Computed values

HSE06 run on wurtzite AlN (P6_3mc), gallium-zinc pair (Ga_Al–Zn_Al), charge 0, spin 1/2, about Cs symmetry, nucleus: Al with 4 N at 1.89 to 1.90 Å, 2.89 Å from the atom with the most spin (remark: the isotropic part lacks core polarization) finished: ²⁷Al isotropic hyperfine coupling constant = 6.34 MHz, b(²⁷Al) = (A∥ − A_iso)/2 = 0.39 MHz
r²SCAN on HSE06 geometries run on alpha-Al2O3 (R-3c), Hf on Al's site next to a vacancy of Al, charge -1, spin 1/2, about C1 symmetry, nucleus: Al with 6 O at 1.88 to 1.94 Å, part of the defect, 3.66 Å from the atom with the most spin (remark: the isotropic part lacks core polarization) finished: ²⁷Al isotropic hyperfine coupling constant = -0.61 MHz, b(²⁷Al) = (A∥ − A_iso)/2 = 0.34 MHz